DFT results

## c-[C(CC)CCC(CH2)CHCH]* + O* → c-[C(CC)CCC(CH)CHCH]* + OH* on Ru(10-15)
rev-vdW-DF2 results
remark: this method missed its lab check
ΔE‡ from the separately adsorbed reactants: 2.04 eV

## CHCHCHCHCHCC* + O* → CCHCHCHCHCC* + OH* on Mo(110)
RPBE//rev-vdW-DF2 results
ΔE‡ from the separately adsorbed reactants: 1.63 eV